Calculated properties

CsYI3 [P63/mmc] by r2SCAN+rVV10 => crystallographic density Dx 4.72 g/cc, atomisation energy per atom 3.50 eV atom⁻¹, total DOS at the Fermi energy 0.327 per eV per atom